Formula; Space group; System; Theory; Remark; Result
indium gallium aluminum arsenide (In3GaAl2As6); Pmm2, #25; -; PET-OMAD-S (machine-learned potential); -; formation energy from the elements -0.3 eV atom⁻¹
Ti2Nb3; R-3m; on the lattice of Ti2W3; r2SCAN; -; out-of-plane (c-axis) ρλ product 8.294 10⁻¹⁶ Ω m²
intermetallic Ti3PtZn2; P4mm, #99; -; HSE06; -; density of states within about 0.2 eV of the Fermi energy 0.368 states/eV per atom
CsOsF6; R-3m; -; vdW-DF-C09; -; magnetic moment per atom 0.4 μ_B/atom
intermetallic BaCa3Ag4Sn4; C2, #5; -; rev-vdW-DF2; -; density of states within about 0.4 eV of the Fermi energy 0.336 states/eV per atom
intermetallic CoRuPd4Al6; I4/mmm, #139; -; MACE-MPA-0 (machine-learned potential); -; "modulus of rigidity (Hill average) 64.68 GPa; Hill-averaged Young's modulus 171.7 GPa; ω_max(Γ) of the simulation cell 335.4 cm^-1; Hill-averaged Poisson ratio 0.327; polycrystalline longitudinal elastic wave velocity vl 5.794 km/s; polycrystalline transverse sound velocity 2.937 km/s"
CdZn3Se2Te2; P3m1; -; M06-SX; -; theoretical E_gap 0.9 eV
HfTi4Mn; C2/m; -; PBEsol; without LO-TO splitting; highest Γ-point phonon frequency 285 cm^-1
Ba2ScO3; Immm; -0.75% uniaxial strain along [001]; r²SCAN+SOC; -; "density of states within about 0.2 eV of the Fermi energy 0.123 states/eV per atom; strain energy 0.435 meV per atom; axial stress under uniaxial loading (tensile positive) -1.019 GPa"
Sn2Ge3SSe4; R3m; -; PET-OMat-S (machine-learned potential); -; lowest ω_opt(Γ) (< 0 if imaginary) 34.09 cm^-1
intermetallic RhNi2Mg3; P4/mmm, #123; -; r²SCAN+rVV10; -; density of states within about 0.2 eV of the Fermi energy 0.364 states/eV per atom
intermetallic Ni3In; P6_3/mmc, #194; biaxial ε∥ = +4.5%, (11-20) plane; r2SCAN; -; magnetic moment per atom 0.3 μ_B/atom